{"formula": "BaCd2CSe", "sg": "P3m1", "case": "neutral Se_Cd (7-fold site), biaxially strained by -1% in the (0001) plane (ordered-cell indices), supercell of 30 atoms", "xc": "DFT-PBE", "largest shift of a host atom [Å]": 0.943}
{"formula": "HfZrCN", "sg": "P3m1", "case": "neutral H_i, 36-atom simulation cell", "xc": "DFT-PBEsol", "largest shift of a host atom [Å]": 0.046}
{"formula": "2H epsilon-gallium selenide", "case": "neutral Li_i, -0.75% biaxial strain in the (0001) plane, 32-atom supercell", "xc": "PBE+D3(BJ)", "largest shift of a host atom [Å]": 0.162}
{"formula": "Pb2ZrTiO6", "sg": "Pm", "case": "neutral Ti interstitial, 30-atom cell", "xc": "DFT-r2SCAN", "largest shift of a host atom [Å]": 0.867}